Calculated properties

gas-phase ligand exchange Ir(acac)(cod) + SiH(CH3)3 → IrH(cod) + Si(CH3)3(OC(CH3)(CHC(CH3)(O))), acac: acetylacetonate, cod: 1,5-cyclooctadiene | PBE0-D3(BJ) on a saddle from the learned potential OrbMol-v2 (remark: not checked against measurements; DFT didn't confirm this saddle) | zero-point-exclusive TS energy relative to the reactants at infinite separation (S = 0 path, elementary step 1 of 2): -1.6 kJ mol⁻¹
reactant adduct in the vapor-phase ligand-exchange step PtH₃F₃ + BH₃ → PtH₄F₂ + BH₂F, triplet electronic state | r2SCAN-D4//ωB97X-D3(BJ) (remark: not checked against measurements; a species has a lower, rearranged form; strong spin-orbit coupling is left out) | enthalpy minus the summed enthalpies of the isolated reactants, all at 298 K: -229.8 kJ mol⁻¹